Compound & System & Theory & Remark & Result \\
\hline
a-SiOC (9 at.% C, H-free, Si$_{42}$C$_{10}$O$_{64}$ supercell) & reaction Si-O + HBr → Si-Br + H-O of one molecule with one Si-O bond, lowest obtained in a survey of bonds of the same type & PBE0-D3(BJ) on r²SCAN+rVV10 geometries & the same calculation in r2SCAN+rVV10 missed its lab check on reaction energies; the glass is a bond-switching model & energy of the product minus that of the free molecule plus the empty glass -1.24 eV \\
dissociation of adsorbed H$_2$ into 2 H adatoms on Ru(0001) with NH preadsorbed at 9.8 nm⁻² & supercell area of 1.02 nm² & optB88-vdW//rev-vdW-DF2 & not checked against measurements & reaction energy for separately adsorbed reactants and products -0.10 eV \\
the reaction HI* → H* + I* on Ir(111) precovered with 1.9 (Cp) per nm² & 1.61 nm² cell & rev-vdW-DF2 & not checked against measurements; the layer rearranges into a lower form than its reference; the layer has a lower arrangement that the search missed & reaction energy for separately adsorbed reactants and products -1.85 eV \\
bare GaAs(110) & etch step (*As)2(*AsBr)GaBr → the surface without it + GaBr(g) (GaBr leaving; once the site has reacted with 1 Br2), 1.35 nm² cell & HSE06-D3(BJ)//r²SCAN+rVV10 & not checked against measurements; it's only for a move to another site & reaction energy to the pre-desorption adsorbed state 1.66 eV \\
SrTiO$_3$(001) (tetragonal phase, TiO$_2$ termination, no adsorbates) & etch step SOCl2(g) → 2 Cl (each on 1 Ti) + SO (on 2 O and 1 Ti) (SOCl2 breaking its S-Cl bond), 1.21 nm² supercell & r²SCAN+rVV10 & not checked against measurements & energy of the product relative to the separated reactants -3.76 eV \\
surface reaction AlI(a) → Al(a) + I(a) over Al/Rh-terminated RhAl(110) precovered by O at 8.9 per nm² & supercell area of 1.01 nm² & optB88-vdW//rev-vdW-DF2 & this method puts whole depositions too far uphill; the surface itself rearranges; may include a further rebuilding of the surface & reaction energy for separately adsorbed reactants and products 0.15 eV \\
Si(110) surface with each topmost Si atom bonded to one F atom & etch step (*Si)SiF3 + F2(g) → *SiF + SiF4(g) (F2 breaking the last Si-Si back bond; once the site has reacted with 2 F2), cell area 1.25 nm² & RPBE//r²SCAN+rVV10 & not checked against measurements; may include the relief of strain in an etched pit & ΔE$_{rxn}$ with reactants and products at infinite separation -9.61 eV \\
bare m-HfO$_2$(-111) & reaction TiCl3* → TiCl2* + Cl* (further dissociation; following TiCl4 → TiCl3* + Cl*; the grafted Ti is bonded to two O of the surface), 1.31 nm² supercell & rev-vdW-DF2//r²SCAN+rVV10 & not checked against measurements & ΔE$_{rxn}$ -0.06 eV \\
splitting of surface-bound HCOOH into surface-bound CHOH and O on the rhodium (111) surface already carrying 1.9 cyclopentadienyl ligands per square nanometer & supercell area of 1.57 nm² & optB88-vdW//rev-vdW-DF2 & not checked against measurements; an adsorbed state may be short-lived & reaction energy for separately adsorbed reactants and products 0.17 eV \\
MoBr$_4$* + SiI$_3$* → MoBr$_3$* + SiBrI$_3$* on Mo/Si-terminated t-MoSi$_2$(110) & - & optB88-vdW//rev-vdW-DF2 & this method puts whole depositions too far uphill & reaction energy for separately adsorbed reactants and products 0.95 eV \\
the reaction HCO* → CO* + H* on Hf/N-terminated HfN(100) & - & rev-vdW-DF2 & not checked against measurements & reaction energy for separately adsorbed reactants and products 0.32 eV \\
the reaction Ta(CH3O)5(NH)* + H* → Ta(CH3O)4(NH)* + CH3OH* on N-terminated ε-TaN(10-11) & - & RPBE//rev-vdW-DF2 & this method puts whole depositions too far uphill & reaction energy for separately adsorbed reactants and products 0.41 eV \\
the reaction Al(C2H5)3Cl* + NiCl* → Al(C2H5)2Cl* + Ni(C2H5)Cl* on Al-terminated NiAl(100) & - & rev-vdW-DF2 & this method puts whole depositions too far uphill & reaction energy for separately adsorbed reactants and products -0.75 eV \\
Si0.5Ge0.5(100)-(2×1), with one H on each dimer atom & etch step H(g) → H (on the site's neighbour Si), with none of the surface's bonds parted (the first reaction of H• near the Ge-Si back bond of (*Ge)(*Si)GeH2; once the site has reacted with 1 H2), near the site: one Si that starts bonded to Si at 2.35, Si at 2.37, Si at 2.38 and Ge at 2.39 Å, 1.22 nm² cell & HSE06-D3(BJ)//r²SCAN+rVV10 with a ωB97M-V cluster correction & not checked against measurements; one random arrangement of the alloy & energy change on forming the product from the separated reactants -0.53 eV \\
the reaction RuCl2(CO)3* + Al* → RuCl(CO)3* + AlCl* on Al/Ru-terminated RuAl(110) & - & optB88-vdW//rev-vdW-DF2 & this method puts whole depositions too far uphill & reaction energy for separately adsorbed reactants and products -1.07 eV \\
Ge(110) surface with all other surface sites capped by H & reaction I* + H* → HI(g) (recombinative desorption) at two top atoms that face each other across a trough (Ge-I and Sn-H), 1.36 nm² supercell & HSE06-D3(BJ)//r²SCAN+rVV10 with a ωB97M-V cluster correction & not checked against measurements & reaction energy including product desorption 2.83 eV \\
Ge(100)-2×1 with each dimer capped by one OH and one H and all OH aligned along one side of the row & etch step (*Ge)2(*GeH)Ge(OH) + HCl(g) → (*Ge)(*GeH)GeCl(OH) + *GeH (HCl breaking the Ge-Ge back bond), at the Ge initially bonded to O at 1.80 Å and to Ge at 2.44, 2.45 and 2.52 Å, breaking its 2.45 Å bond, 1.28 nm² cell & HSE06-D3(BJ)//r²SCAN+rVV10 with a ωB97M-V cluster correction & not checked against measurements & energy change on forming the product from the separated reactants -0.13 eV \\
reaction AlCpI* → Al(Cp)* + I* on Al/Cu-terminated η2-CuAl(001) (axes b < c < a) & - & r²SCAN+rVV10//rev-vdW-DF2 & this method puts whole depositions too far uphill; an adsorbate has partly split & reaction energy for separately adsorbed reactants and products 0.26 eV \\
amorphous InGaZnO4 with 6.9 OH per nm² & reaction O-H* + Zr(NEtMe)4 → O-Zr(NEtMe)3* + HNEtMe (first ligand exchange), 1.16 nm² cell & r²SCAN+rVV10 & not checked against measurements; one patch of a glass that a learned potential made & overall reaction energy at the most favourable site found (isolated reactants → isolated products) -2.46 eV \\
otherwise unpassivated GaN(10-10) surface & reaction GaCl3(g) + NH2* → NH(GaCl2)* + HCl(g) (exchange with a surface group; the two bonds swap partners) at a surface Ga atom, with an H-terminated N neighbour, 1.32 nm² supercell & RPBE//r²SCAN+rVV10 & not checked against measurements; other bonds change too & energy of the separated products relative to the separated reactants 0.03 eV \\
the reaction CoCl2* → CoCl* + Cl* on Si-terminated CoSi2(111) precovered with 5.4 CH3 per nm² & 1.12 nm² cell & optB88-vdW//rev-vdW-DF2 & this method puts whole depositions too far uphill; the surface itself rearranges; the layer rearranges into a lower form than its reference & reaction energy for separately adsorbed reactants and products -0.47 eV \\
PtO(cod)* → PtO* + cod* on the Pt(111) surface & cod: 1,5-cyclooctadiene & rev-vdW-DF2 & this method puts whole depositions too far uphill & reaction energy for separately adsorbed reactants and products 0.55 eV \\
OH-terminated α-cristobalite SiO$_2$(101), 4.9 single SiOH/nm² & reaction O-Zr(NMe2)3* + OH → O-Zr(NMe2)2(OH)* + NMe2 (ligand's substitution by a radical; following O-H* + Zr(NMe2)4 → O-Zr(NMe2)3* + HNMe2; the grafted Zr is bonded to one O and one OH of the surface), 1.63 nm² supercell & RPBE//r²SCAN+rVV10 & not checked against measurements; the starting surface has a lower form & energy of the separated products relative to the separated reactants -2.12 eV \\
the reaction CH2NCCH* → CHCN* + CH2* on Al/Cu-terminated θ-CuAl2(101) & - & optB88-vdW//rev-vdW-DF2 & not checked against measurements & reaction energy for separately adsorbed reactants and products -0.56 eV \\
the reaction Si2H6* → SiH3SiH2* + H* on Si-terminated NiSi2(111) precovered with 15.6 Ni per nm² & 1.15 nm² cell & rev-vdW-DF2 & not checked against measurements; the surface itself rearranges; an adsorbate has partly split & reaction energy for separately adsorbed reactants and products 0.23 eV \\
the reaction SiH2SiH2* → 2 SiH2* on Ni-terminated δ-Ni2Si(100) (axes b < a < c) precovered with 13.4 Si per nm² & 1.05 nm² cell & r²SCAN+rVV10//rev-vdW-DF2 & not checked against measurements; the surface itself rearranges & reaction energy for separately adsorbed reactants and products -0.15 eV \\
reaction Al(CH2CHCH2)(N(CH3)2)2* → Al(CH2CHCH2)(N(CH3)2)* + N(CH3)2* on Al-terminated Ni2Al3(10-11) & - & optB88-vdW//rev-vdW-DF2 & this method puts whole depositions too far uphill & reaction energy for separately adsorbed reactants and products -0.60 eV \\
surface reaction Si$_3$H$_8$(ads) → SiH$_3$SiH$_2$(ads) + SiH$_3$(ads) on Co/Si-terminated CoSi(100) with preadsorbed Si at a coverage of 13.7 nm⁻² & supercell area of 1.17 nm² & rev-vdW-DF2 & not checked against measurements & reaction energy for separately adsorbed reactants and products -1.22 eV \\
amorphous SiBCN with 8 at.% H (Si$_{28}$B$_{24}$N$_{54}$C$_8$H$_{10}$ model) & reaction B-C + HBr → B-Br + H-C of one molecule with one B-C bond, at one representative 1.65 Å B–C bond, attacked B coordinated by 2 N and 1 C, leaving C by 3 B and 1 Si at 103°, 113° and 117° to that bond & r²SCAN+rVV10 & this method missed its lab check on reaction energies; the glass is a bond-switching model; this glass's gap and easiest reactions may be those of defects; the molecule splits at another bond first & energy of the product minus that of the free molecule plus the empty glass -0.86 eV \\
bare (10-10)-oriented wurtzite ZnO surface & etch step *OH + *OH → *O + H2O(g) (H2O forming from OH and a neighbouring OH; once the site has reacted with 2 HF), cell area 1.34 nm² & HSE06-D3(BJ)//r²SCAN+rVV10 & not checked against measurements; other bonds change too; the initial surface may have a lower form & reaction energy (to the separated products, at the best site found) 1.58 eV \\
reaction Al(CH$_3$)$_2$ClF* + ZrF$_3$* → Zr(CH$_3$)F$_3$* + Al(CH$_3$)ClF* on Al-terminated D023-ZrAl$_3$(110) & - & optB88-vdW//rev-vdW-DF2 & this method puts whole depositions too far uphill & reaction energy for separately adsorbed reactants and products -0.66 eV \\
step Si$_2$H$_6$* + Cl* -> SiH$_3$SiH$_2$* + HCl* over Ni/Si-terminated NiSi(010), axes b < a < c & - & r²SCAN+rVV10//rev-vdW-DF2 & not checked against measurements; an adsorbate has partly split & reaction energy for separately adsorbed reactants and products 0.92 eV \\